Relaxed structures from a DFT study of an O vacancy near the interface of amorphous Al2O3 on monolayer WSe2

They can include metastable forms and reference structures, such as a clean host or a free molecule. Learned potentials proposed many of the starting structures, and made any amorphous part.

A periodic cell (Al64H8O99Se32W16), relaxed in r2SCAN+rVV10:
219
Lattice="13.1978 0 0 0 11.4296 0 0 0 19.3007" pbc="T T T"
Se 4.114 0.936 1.524
Se 7.43 0.941 1.52
Se 2.463 3.781 1.544
Se 5.773 3.778 1.534
Se 4.122 6.621 1.504
Se 7.435 6.628 1.512
Se 2.461 9.506 1.513
Se 5.771 9.505 1.489
Se 9.083 9.506 1.515
Se 12.37 9.517 1.542
Se 0.834 0.926 1.575
Se 10.727 0.938 1.566
Se 9.07 3.795 1.565
Se 12.362 3.826 1.616
Se 0.815 6.645 1.555
Se 10.728 6.657 1.562
W 0.835 2.84 3.239
W 4.118 2.835 3.205
W 7.421 2.833 3.211
W 10.708 2.84 3.24
W 2.486 5.686 3.2
W 5.777 5.692 3.187
W 9.07 5.7 3.217
W 12.367 5.717 3.249
W 4.122 8.537 3.154
W 7.417 8.545 3.161
W 0.826 8.561 3.202
W 10.72 8.561 3.21
W 2.487 11.401 3.205
W 5.772 11.409 3.174
W 9.061 11.404 3.197
W 12.375 11.408 3.228
Se 4.136 6.648 4.846
Se 2.503 9.482 4.847
Se 5.756 9.494 4.814
Se 9.04 9.491 4.843
Se 0.84 0.924 4.882
Se 4.138 0.924 4.866
Se 7.408 0.919 4.865
Se 10.699 0.919 4.884
Se 2.487 3.793 4.894
Se 5.768 3.794 4.87
Se 9.053 3.793 4.896
Se 12.37 3.794 4.911
Se 0.847 6.656 4.869
Se 7.41 6.662 4.857
Se 10.707 6.67 4.896
Se 12.374 9.504 4.884
H 1.382 7.366 7.075
H 1.641 11.114 7.081
H 9.583 6.208 7.4
O 12.32 0.555 7.705
H 7.434 8.526 7.699
O 6.943 9.365 7.736
O 9.681 10.241 7.822
O 1.434 10.497 7.795
O 1.385 2.235 7.923
O 9.47 5.411 7.922
O 1.318 7.53 8.031
Al 10.606 0.371 8.111
O 6.858 6.111 8.088
O 4.22 7.494 8.15
O 6.581 0.465 8.304
O 9.083 1.125 8.253
O 7.083 3.384 8.326
O 4.26 1.931 8.409
O 11.627 3.2 8.355
O 12.044 5.95 8.388
O 12.091 8.901 8.431
Al 7.987 10.88 8.381
Al 12.954 2.152 8.461
Al 5.316 8.941 8.479
O 4.377 4.707 8.561
O 4.207 10.307 8.585
Al 12.962 10.511 8.597
Al 5.376 3.275 8.679
Al 7.949 4.969 8.787
Al 12.867 7.332 8.806
Al 10.901 4.71 8.869
Al 5.358 6.265 8.854
Al 5.029 0.413 9.001
Al 2.589 2.028 9.094
Al 8.271 2.345 9.147
Al 2.729 7.303 9.089
Al 10.515 9.396 9.129
Al 2.421 10.295 9.322
O 9.326 3.706 9.577
O 11.327 10.991 9.678
O 6.005 8.074 9.81
O 2.686 0.474 10.016
O 2.4 5.848 10.009
O 9.66 8.203 10.012
O 0.702 10.083 10.034
O 8.247 10.484 10.117
O 13.15 1.728 10.237
O 2.856 8.716 10.172
Al 3.669 4.559 10.309
O 2.476 3.156 10.488
O 5.309 3.35 10.511
O 0.199 7.396 10.526
O 7.617 5.061 10.612
O 5.006 5.91 10.627
O 7.713 1.727 10.679
O 10.594 5.556 10.692
O 5.078 0.612 10.758
Al 11.946 0.71 11.136
Al 1.072 5.963 11.233
Al 8.477 9.005 11.229
O 0.073 4.468 11.308
Al 9.213 4.47 11.298
Al 8.61 0.296 11.424
Al 10.536 7.248 11.42
Al 13.151 9.166 11.371
Al 0.866 2.773 11.55
Al 6.122 4.709 11.529
Al 5.798 7.682 11.456
O 10.25 1.035 11.577
Al 6.127 1.809 11.567
Al 3.475 0.624 11.674
O 11.455 8.789 11.744
Al 2.934 8.781 11.939
O 6.821 9.001 12.116
O 10.473 3.525 12.178
Al 11.737 4.755 12.208
O 8.95 7.528 12.216
O 12.59 10.808 12.238
O 9.196 10.209 12.345
O 4.298 7.816 12.425
O 3.561 10.387 12.446
O 7.01 0.416 12.638
O 1.823 0.978 12.573
O 1.275 8.846 12.552
O 12.543 1.84 12.654
O 6.56 3.288 12.651
O 2.024 6.147 12.66
O 6.351 6.359 12.655
O 11.582 6.467 12.732
O 4.255 1.843 12.842
O 4.335 4.628 12.799
O 8.647 5.09 13.048
O 1.739 3.418 13.136
Al 10.827 9.993 13.069
Al 10.588 1.966 13.169
Al 4.666 6.323 13.294
Al 6.802 10.181 13.406
Al 0.255 0.474 13.493
Al 8 6.735 13.477
O 8.733 2.244 13.621
Al 2.625 4.954 13.819
Al 2.688 1.919 13.938
Al 5.191 3.167 13.903
O 12.242 4.292 13.866
O 10.818 0.103 14.011
Al 7.992 3.817 14.02
Al 3.777 10.36 14.206
Al 7.673 1.045 14.293
Al 1.079 8.903 14.292
Al 11.68 7.065 14.356
O 10.871 8.701 14.424
Al 0.469 3.548 14.47
O 5.437 9.975 14.579
O 0.428 10.507 14.711
O 7.887 10.754 14.656
O 3.827 6.11 14.765
O 3.247 0.435 14.941
O 0.917 1.842 14.904
O 6.15 1.796 14.899
O 3.63 3.236 14.941
O 6.45 4.332 14.867
O 2.772 9.02 14.851
O 10.917 2.329 14.979
O 0.1 7.61 14.997
O 1.449 4.896 15.159
Al 11.184 4.046 15.312
O 10.952 5.866 15.46
Al 10.62 0.646 15.682
O 9.149 4.103 15.727
O 8.696 1.189 16.048
Al 7.516 7.564 16.127
Al 10.459 8.971 16.179
O 12.769 3.598 16.268
O 5.567 7.745 16.304
Al 4.325 6.487 16.406
Al 5.704 9.678 16.419
Al 8.118 10.821 16.423
O 12.21 0.533 16.521
O 9.869 10.567 16.525
Al 6.529 4.586 16.61
Al 9.501 5.868 16.616
O 9.39 7.65 16.598
Al 0.119 10.556 16.551
Al 3.177 0.387 16.72
Al 5.979 1.6 16.657
Al 0.293 1.837 16.699
Al 3.563 3.453 16.732
Al 2.866 8.811 16.68
Al 0.843 4.816 16.809
Al 0.083 7.786 16.838
O 7.397 9.227 16.767
Al 8.797 2.735 16.858
O 12.05 9.071 16.926
O 4.779 4.804 17.008
O 7.63 5.903 16.952
O 1.216 9.176 17.045
O 3.98 10.18 16.973
O 6.438 11.394 16.975
O 1.464 0.448 17.128
O 4.251 1.809 17.148
O 3.036 7.218 17.241
O 7.029 2.976 17.255
O 1.957 3.551 17.39
O 0.127 6.215 17.514
O 10.09 2.632 18.01
O 10.345 5.217 18.029
H 11.239 5.58 18.116
H 10.293 3.583 18.235
H 11.715 2.177 18.29
O 12.71 2.099 18.408
H 12.977 2.861 18.948

A periodic cell (Al64H8O99Se32W16, charge +2), relaxed in HSE06+D3(BJ):
219
Lattice="13.1978 0 0 0 11.4296 0 0 0 19.3007" pbc="T T T"
Se 3.803 0.87 1.605
Se 7.115 0.882 1.614
Se 2.144 3.72 1.615
Se 5.454 3.718 1.611
Se 0.492 6.579 1.615
Se 3.802 6.564 1.58
Se 7.112 6.576 1.596
Se 10.409 6.607 1.648
Se 2.151 9.441 1.596
Se 5.456 9.449 1.58
Se 8.761 9.463 1.601
Se 12.056 9.462 1.608
Se 0.525 0.857 1.651
Se 10.415 0.888 1.651
Se 8.75 3.734 1.658
Se 12.043 3.754 1.685
W 5.45 5.633 3.25
W 3.812 8.471 3.226
W 7.1 8.492 3.235
W 0.517 2.779 3.297
W 3.797 2.773 3.264
W 7.093 2.774 3.283
W 10.402 2.784 3.313
W 2.159 5.63 3.255
W 8.747 5.648 3.28
W 12.06 5.652 3.302
W 0.503 8.487 3.254
W 10.407 8.523 3.268
W 2.176 11.337 3.27
W 5.457 11.348 3.252
W 12.07 11.346 3.288
W 8.751 11.353 3.278
Se 0.536 0.865 4.922
Se 3.819 0.868 4.918
Se 7.091 0.864 4.925
Se 10.411 0.858 4.941
Se 2.167 3.739 4.934
Se 5.434 3.736 4.913
Se 8.727 3.738 4.934
Se 0.525 6.59 4.921
Se 3.807 6.582 4.898
Se 7.085 6.603 4.906
Se 10.402 6.633 4.906
Se 2.178 9.406 4.887
Se 5.442 9.432 4.882
Se 8.73 9.436 4.897
Se 12.068 9.444 4.925
Se 12.064 3.74 4.957
H 9.843 6.015 6.994
H 1.629 8.133 7.063
H 1.79 11.213 7.124
O 9.69 5.296 7.62
H 7.505 8.652 7.576
O 12.371 0.666 7.709
O 7.004 3.233 7.833
O 6.981 9.417 7.849
O 9.766 10.216 7.769
O 1.553 10.626 7.848
Al 10.658 0.367 7.981
O 1.425 2.317 7.951
O 1.51 7.776 7.954
O 9.122 1.078 8.126
Al 8.094 4.671 8.107
O 12.216 6.167 8.162
O 4.411 7.44 8.222
O 12.241 9.047 8.342
O 4.3 1.895 8.377
O 7.032 5.954 8.35
Al 8.109 10.864 8.377
O 6.729 0.59 8.508
Al 13.001 2.233 8.491
Al 5.404 3.267 8.541
O 11.714 3.337 8.494
O 4.431 4.699 8.518
Al 5.418 8.885 8.627
Al 13.066 10.652 8.617
Al 11.158 4.941 8.678
Al 13.05 7.511 8.664
O 4.341 10.277 8.666
Al 7.965 2.102 8.894
Al 5.071 0.422 9.041
Al 5.514 6.21 9.05
Al 2.852 7.37 9.027
Al 2.643 2.03 9.079
Al 10.655 9.433 9.062
O 8.933 3.634 9.289
Al 2.51 10.3 9.384
O 11.387 11.046 9.643
O 2.336 5.896 9.796
O 9.832 8.207 9.91
O 2.765 0.5 10.022
O 6.047 7.944 9.976
O 0.794 10.107 10.037
Al 3.559 4.663 10.105
O 8.4 10.437 10.092
O 0.028 1.713 10.231
O 2.969 8.696 10.216
O 5.765 3.177 10.324
O 10.625 5.437 10.434
O 0.231 7.413 10.421
O 2.59 3.193 10.453
O 7.955 1.668 10.609
O 5.012 5.622 10.701
O 5.115 0.581 10.793
Al 9.364 4.12 10.89
Al 12.005 0.723 11.119
Al 1.067 5.952 11.101
Al 10.7 7.21 11.226
Al 8.649 8.994 11.206
Al 6.336 1.712 11.349
O 0.115 4.426 11.254
Al 0.051 9.158 11.337
Al 8.776 0.243 11.373
O 7.871 4.827 11.526
O 10.336 1.051 11.629
Al 0.934 2.72 11.57
Al 3.493 0.645 11.697
Al 6.059 4.42 11.662
Al 5.902 7.859 11.686
O 11.565 8.764 11.672
O 9.095 7.44 12.02
Al 3.025 8.684 12.004
O 10.435 3.544 12.149
Al 11.795 4.666 12.171
O 7.005 9.123 12.179
O 12.631 10.808 12.217
O 9.345 10.185 12.346
O 2.119 6.102 12.448
O 3.558 10.383 12.424
O 7.144 0.387 12.479
O 1.764 1.031 12.525
O 1.338 8.808 12.54
O 12.557 1.881 12.623
O 11.641 6.389 12.574
O 4.413 7.804 12.613
O 6.494 2.856 12.71
Al 8.21 6.148 12.67
O 6.54 6.58 12.732
O 4.123 1.846 12.882
O 4.778 4.677 13.049
Al 10.995 10.002 13.011
O 1.776 3.46 13.117
Al 10.672 1.956 13.218
Al 6.942 10.314 13.441
Al 0.219 0.501 13.506
Al 5.082 6.406 13.73
O 8.818 2.372 13.834
O 12.247 4.285 13.848
Al 2.627 5.067 13.768
Al 2.648 1.953 13.928
Al 5.168 3.068 13.935
O 10.982 0.114 14.018
Al 7.404 1.387 13.952
O 8.946 5.508 14.041
Al 11.79 6.992 14.223
Al 3.792 10.452 14.164
O 11.01 8.639 14.267
Al 1.147 8.94 14.273
Al 0.501 3.565 14.437
Al 8.405 3.956 14.494
O 5.483 10.141 14.548
O 0.462 10.519 14.694
O 7.838 11.175 14.686
O 3.669 6.151 14.765
O 2.844 9.094 14.835
O 3.199 0.485 14.926
O 0.883 1.851 14.877
O 0.191 7.595 14.892
O 6.024 1.762 15
O 11.043 2.337 14.987
O 3.619 3.246 14.959
O 6.713 4.178 14.963
O 1.421 4.938 15.086
Al 11.304 4.056 15.385
O 5.956 6.985 15.381
O 11.18 5.914 15.522
Al 10.662 0.646 15.702
O 9.43 4.066 16.048
Al 10.518 8.903 15.958
O 9.253 7.666 16.163
O 12.851 3.608 16.282
Al 4.479 6.435 16.277
Al 7.461 7.527 16.258
O 9.863 10.43 16.304
Al 5.732 10.199 16.355
Al 8.229 11.012 16.404
Al 9.622 5.928 16.534
Al 0.158 10.537 16.522
O 12.216 0.483 16.571
O 9.085 1.205 16.559
O 7.144 9.214 16.604
Al 3.165 0.541 16.693
Al 0.237 1.812 16.682
Al 3.636 3.503 16.723
Al 6.643 4.605 16.655
Al 0.125 7.771 16.718
Al 2.996 8.957 16.651
Al 6.058 1.736 16.76
Al 0.926 4.832 16.773
O 12.072 9.015 16.81
O 4.041 10.397 16.928
O 4.884 4.809 16.972
O 7.74 5.924 17.018
O 1.295 9.132 16.97
O 6.612 0.128 17.098
O 1.464 0.481 17.109
O 4.308 1.877 17.189
Al 8.993 2.768 17.259
O 3.828 7.629 17.263
O 7.167 3.026 17.381
O 2.085 3.695 17.412
O 0.373 6.282 17.484
O 10.393 5.636 18.086
H 11.309 5.918 18.151
O 12.807 2.186 18.42
H 11.833 2.457 18.442
O 10.292 2.988 18.38
H 10.416 3.962 18.48
H 0.102 2.8 18.974

A periodic cell (Al64H8O99Se32W16, charge +1, net moment 1 μB), relaxed in HSE06+D3(BJ):
219
Lattice="13.1978 0 0 0 11.4296 0 0 0 19.3007" pbc="T T T"
Se 0.806 0.832 1.634
Se 4.096 0.839 1.592
Se 7.408 0.844 1.597
Se 10.702 0.844 1.636
Se 2.444 3.683 1.61
Se 5.754 3.68 1.607
Se 9.05 3.698 1.641
Se 0.791 6.544 1.626
Se 4.101 6.522 1.575
Se 7.414 6.529 1.589
Se 10.707 6.559 1.645
Se 2.44 9.407 1.581
Se 5.75 9.406 1.565
Se 9.06 9.408 1.592
Se 12.346 9.419 1.612
Se 12.34 3.724 1.684
W 5.754 5.593 3.246
W 4.1 8.438 3.211
W 7.395 8.446 3.223
W 5.75 11.31 3.233
W 0.814 2.742 3.291
W 4.097 2.736 3.26
W 7.399 2.735 3.272
W 10.689 2.743 3.3
W 2.464 5.587 3.255
W 9.048 5.601 3.279
W 12.347 5.616 3.308
W 0.804 8.463 3.254
W 10.7 8.465 3.27
W 2.464 11.304 3.252
W 9.039 11.306 3.258
W 12.353 11.311 3.281
Se 0.821 0.826 4.915
Se 4.112 0.825 4.905
Se 7.385 0.82 4.909
Se 10.678 0.82 4.927
Se 2.466 3.695 4.933
Se 5.744 3.695 4.913
Se 9.032 3.694 4.942
Se 0.83 6.559 4.909
Se 4.112 6.551 4.889
Se 7.386 6.563 4.903
Se 10.687 6.574 4.939
Se 2.48 9.388 4.883
Se 5.732 9.394 4.86
Se 9.02 9.392 4.891
Se 12.356 9.408 4.923
Se 12.354 3.694 4.951
H 1.393 7.396 7.049
H 1.708 11.046 7.075
H 9.528 6.224 7.407
O 12.326 0.588 7.713
H 7.431 8.587 7.715
O 6.931 9.411 7.802
O 9.676 10.264 7.84
O 1.47 10.512 7.837
O 1.382 2.261 7.924
O 9.441 5.428 7.928
O 1.323 7.576 7.999
Al 10.611 0.386 8.094
O 6.864 6.146 8.156
O 4.237 7.524 8.173
O 9.093 1.135 8.275
O 7.05 3.401 8.335
O 6.61 0.536 8.371
O 4.261 1.947 8.426
O 11.646 3.252 8.363
O 12.013 6.016 8.375
O 12.108 8.957 8.41
Al 7.997 10.913 8.408
Al 12.954 2.187 8.451
O 4.387 4.74 8.545
Al 5.322 8.955 8.543
O 4.227 10.323 8.647
Al 12.988 10.555 8.6
Al 5.359 3.298 8.7
Al 10.897 4.751 8.829
Al 7.931 4.965 8.812
Al 12.868 7.385 8.754
Al 5.361 6.297 8.897
Al 5.039 0.439 9.024
Al 2.583 2.032 9.084
Al 8.211 2.327 9.132
Al 2.724 7.335 9.065
Al 10.541 9.431 9.124
Al 2.442 10.299 9.376
O 9.287 3.701 9.537
O 11.342 11.023 9.674
O 2.339 5.854 9.906
O 5.978 8.089 9.889
O 2.695 0.498 10.027
O 9.671 8.242 9.996
O 0.718 10.117 10.045
O 8.233 10.51 10.144
O 13.155 1.755 10.229
Al 3.614 4.606 10.211
O 2.865 8.688 10.223
O 2.459 3.196 10.447
O 5.259 3.386 10.537
O 0.171 7.434 10.48
O 7.712 1.755 10.71
O 7.581 5.026 10.652
O 10.576 5.553 10.667
O 4.936 5.935 10.655
O 5.084 0.624 10.78
Al 11.957 0.733 11.123
Al 1.025 5.987 11.139
Al 9.215 4.416 11.227
Al 8.486 9.039 11.228
O 0.053 4.487 11.277
Al 10.592 7.275 11.347
Al 8.616 0.32 11.433
Al 13.175 9.189 11.358
Al 0.875 2.818 11.493
Al 5.743 7.67 11.525
O 10.264 1.026 11.587
Al 6.107 1.84 11.573
Al 6.028 4.749 11.569
Al 3.478 0.626 11.67
O 11.474 8.827 11.7
Al 2.95 8.657 12.007
O 10.477 3.497 12.117
Al 11.709 4.758 12.161
O 9.031 7.564 12.182
O 6.841 8.978 12.183
O 12.592 10.836 12.246
O 9.193 10.229 12.359
O 3.543 10.366 12.417
O 2 6.239 12.525
O 1.841 1.012 12.562
O 12.547 1.864 12.642
O 4.355 7.8 12.625
O 1.276 8.873 12.56
O 7.007 0.44 12.661
O 6.56 3.3 12.653
O 6.438 6.38 12.652
O 11.604 6.482 12.676
O 4.271 1.891 12.819
O 4.486 4.778 13.008
O 8.727 5.03 13.024
Al 10.856 10.037 13.013
O 1.765 3.474 13.07
Al 10.613 1.972 13.156
Al 8.097 6.633 13.249
Al 6.752 10.23 13.387
Al 0.279 0.52 13.474
O 8.746 2.23 13.627
Al 2.608 5.116 13.727
O 12.189 4.304 13.83
Al 4.956 6.455 13.75
Al 2.697 2.005 13.883
Al 5.179 3.221 13.907
Al 7.938 3.766 13.893
O 10.79 0.111 14.006
Al 3.708 10.45 14.159
Al 7.678 1.048 14.307
Al 11.729 7.088 14.289
Al 1.081 8.965 14.284
Al 0.452 3.575 14.37
O 10.918 8.724 14.351
O 5.37 10.107 14.587
O 0.433 10.556 14.707
O 7.816 10.745 14.693
O 3.564 6.208 14.827
O 3.209 0.528 14.897
O 6.172 1.821 14.918
O 0.872 1.886 14.855
O 3.647 3.237 14.943
O 6.531 4.333 14.851
O 2.765 9.116 14.87
O 10.921 2.342 14.975
O 1.385 4.919 15.046
O 0.124 7.651 14.954
Al 11.175 4.077 15.298
O 5.847 7.048 15.344
O 11.014 5.946 15.461
Al 10.59 0.657 15.658
O 9.261 4.173 15.769
O 8.738 1.196 16.058
Al 7.461 7.545 16.106
Al 10.481 8.985 16.068
O 12.759 3.629 16.25
Al 4.417 6.484 16.305
O 9.279 7.719 16.364
Al 5.627 10.136 16.384
Al 8.109 10.805 16.434
O 12.159 0.515 16.508
O 9.822 10.518 16.517
Al 0.124 10.583 16.531
Al 0.183 1.855 16.625
Al 6.59 4.645 16.57
Al 9.543 5.916 16.585
Al 3.114 0.578 16.665
Al 6.016 1.731 16.676
Al 3.598 3.533 16.699
Al 0.857 4.832 16.72
Al 2.932 8.989 16.684
O 7.064 9.173 16.689
Al 8.866 2.778 16.836
Al 0.089 7.816 16.777
O 7.675 5.959 16.94
O 12.049 9.077 16.871
O 6.526 0.102 17.041
O 4.837 4.846 16.964
O 1.248 9.171 17.035
O 3.957 10.432 16.956
O 1.412 0.516 17.078
O 4.282 1.898 17.142
O 7.1 3.055 17.237
O 3.818 7.699 17.302
O 2.029 3.696 17.363
O 0.32 6.284 17.457
O 10.115 2.71 18.032
O 10.309 5.382 18.064
H 11.195 5.711 18.226
H 11.716 2.243 18.316
H 10.273 3.649 18.283
O 12.706 2.114 18.377
H 13.042 2.812 18.954

A periodic cell (Al64H8O99Se32W16), relaxed in HSE06+D3(BJ):
219
Lattice="13.1978 0 0 0 11.4296 0 0 0 19.3007" pbc="T T T"
Se 5.748 9.527 1.548
Se 0.807 0.95 1.612
Se 4.095 0.96 1.574
Se 7.405 0.962 1.574
Se 10.701 0.96 1.612
Se 2.443 3.802 1.589
Se 5.75 3.802 1.585
Se 9.047 3.816 1.612
Se 4.101 6.647 1.558
Se 0.791 6.665 1.601
Se 7.409 6.651 1.567
Se 10.7 6.678 1.611
Se 2.442 9.53 1.566
Se 9.056 9.528 1.57
Se 12.344 9.539 1.588
Se 12.34 3.838 1.652
W 2.461 0 3.235
W 5.749 0.001 3.216
W 4.096 2.857 3.241
W 7.398 2.855 3.247
W 2.464 5.707 3.232
W 5.753 5.714 3.227
W 0.8 8.584 3.232
W 4.102 8.561 3.198
W 7.393 8.567 3.205
W 10.697 8.584 3.245
W 9.039 11.427 3.236
W 12.353 0.002 3.258
W 0.81 2.859 3.267
W 10.687 2.861 3.272
W 9.046 5.72 3.253
W 12.341 5.732 3.276
Se 5.737 9.518 4.849
Se 0.816 0.946 4.902
Se 4.112 0.947 4.887
Se 7.386 0.944 4.889
Se 10.681 0.941 4.905
Se 2.461 3.814 4.911
Se 5.745 3.814 4.893
Se 9.031 3.812 4.914
Se 12.348 3.814 4.924
Se 0.822 6.676 4.876
Se 4.11 6.669 4.872
Se 7.387 6.682 4.883
Se 10.685 6.69 4.913
Se 2.474 9.513 4.863
Se 9.02 9.515 4.869
Se 12.352 9.528 4.9
H 1.344 7.267 7.034
H 1.86 10.687 7.106
H 9.558 6.179 7.402
O 12.356 0.518 7.737
H 7.443 8.437 7.801
O 6.961 9.276 7.842
O 1.397 2.221 7.937
O 9.459 5.383 7.921
O 9.704 10.224 7.851
O 1.534 10.369 7.948
O 1.313 7.468 7.982
Al 10.637 0.343 8.14
O 6.867 6.099 8.137
O 4.258 7.443 8.177
O 6.582 0.384 8.304
O 9.111 1.094 8.287
O 7.098 3.338 8.331
O 4.288 1.869 8.423
O 11.653 3.185 8.375
O 12.031 5.945 8.376
O 12.133 8.911 8.43
Al 8.006 10.837 8.416
Al 12.973 2.128 8.475
O 4.431 4.657 8.522
Al 5.35 8.858 8.595
Al 13.036 10.497 8.644
Al 5.403 3.215 8.703
Al 7.942 4.934 8.808
Al 12.866 7.326 8.768
O 4.243 10.2 8.772
Al 10.902 4.693 8.852
Al 5.386 6.23 8.943
Al 5.048 0.351 9.046
Al 2.731 7.213 9.021
Al 2.605 1.941 9.083
Al 10.565 9.391 9.142
Al 8.295 2.322 9.158
Al 2.478 10.164 9.542
O 9.328 3.702 9.566
O 11.359 10.974 9.705
O 2.314 5.714 9.836
O 5.978 7.952 9.929
O 2.719 0.428 10.037
O 9.694 8.207 10.001
O 0.726 10.055 10.118
O 8.247 10.469 10.15
O 13.166 1.685 10.243
Al 3.641 4.501 10.178
O 2.81 8.461 10.287
O 2.487 3.108 10.451
O 5.295 3.337 10.533
O 0.16 7.348 10.495
O 7.57 4.999 10.623
O 7.732 1.72 10.688
O 10.601 5.539 10.685
O 4.866 5.838 10.663
O 5.122 0.628 10.778
Al 1.003 5.867 11.046
Al 11.955 0.695 11.153
Al 8.496 9.001 11.246
O 0.06 4.405 11.299
Al 9.199 4.451 11.275
Al 8.616 0.288 11.441
Al 10.579 7.249 11.385
Al 13.166 9.157 11.425
Al 0.921 2.7 11.531
O 10.261 1.006 11.59
Al 6.138 1.847 11.563
Al 6.041 4.751 11.59
Al 5.751 7.698 11.607
Al 3.518 0.602 11.678
O 11.47 8.797 11.743
Al 2.738 7.974 12.041
O 10.467 3.488 12.125
Al 11.705 4.736 12.172
O 9.004 7.526 12.169
O 6.832 9.016 12.16
O 12.599 10.807 12.285
O 2.085 6.272 12.402
O 9.204 10.204 12.363
O 3.544 10.419 12.39
O 1.8 1.087 12.522
O 1.247 8.774 12.613
O 7.031 0.444 12.654
O 12.528 1.838 12.652
O 6.575 3.298 12.657
O 6.448 6.366 12.655
O 11.608 6.461 12.709
O 4.351 7.745 12.691
O 4.269 1.901 12.822
O 4.48 4.756 13.04
O 8.715 5.06 13.009
O 1.788 3.505 13.072
Al 10.843 10.013 13.058
Al 10.6 1.966 13.163
Al 8.122 6.709 13.422
Al 6.749 10.235 13.392
Al 0.275 0.521 13.493
O 8.751 2.247 13.632
Al 2.661 5.075 13.723
O 12.187 4.279 13.831
Al 5.014 6.409 13.818
Al 2.717 1.988 13.881
Al 5.2 3.197 13.913
Al 7.986 3.809 13.942
O 10.783 0.105 14.02
Al 3.702 10.389 14.084
Al 7.688 1.061 14.306
Al 11.711 7.085 14.323
Al 1.079 8.977 14.326
Al 0.462 3.583 14.368
O 10.916 8.722 14.406
O 5.369 10.088 14.569
O 0.44 10.57 14.727
O 7.828 10.761 14.676
O 0.885 1.894 14.849
O 3.541 6.187 14.826
O 3.197 0.481 14.87
O 6.167 1.803 14.917
O 6.515 4.322 14.856
O 2.763 9.089 14.888
O 10.932 2.332 14.984
O 3.644 3.219 14.95
O 1.371 4.959 15.008
O 0.113 7.66 14.991
Al 11.168 4.07 15.297
O 5.777 7.006 15.416
O 11.015 5.921 15.477
Al 10.59 0.659 15.673
O 9.238 4.148 15.726
Al 7.551 7.514 15.896
O 8.729 1.195 16.051
Al 10.5 8.987 16.144
O 12.775 3.638 16.24
Al 4.363 6.454 16.338
Al 5.654 10.1 16.349
Al 8.113 10.766 16.414
O 12.173 0.533 16.519
O 9.836 10.538 16.532
Al 3.133 0.534 16.633
Al 0.203 1.87 16.623
Al 6.582 4.673 16.57
Al 9.538 5.937 16.609
O 9.374 7.732 16.561
O 7.101 9.143 16.611
Al 0.134 10.599 16.556
Al 6.026 1.71 16.673
Al 3.602 3.501 16.705
Al 0.864 4.855 16.694
Al 2.939 8.968 16.69
Al 8.847 2.774 16.822
Al 0.1 7.835 16.809
O 7.696 5.958 16.928
O 12.081 9.119 16.918
O 6.533 0.075 17.035
O 4.819 4.817 16.987
O 3.985 10.392 16.958
O 1.431 0.528 17.081
O 4.283 1.864 17.136
O 1.262 9.192 17.055
O 7.086 3.056 17.234
O 2.022 3.703 17.338
O 3.691 7.617 17.352
O 0.319 6.288 17.468
O 10.1 2.697 18.018
O 10.34 5.305 18.05
H 10.273 3.646 18.245
H 11.23 5.642 18.177
H 11.705 2.252 18.289
O 12.698 2.147 18.373
H 13.005 2.888 18.911
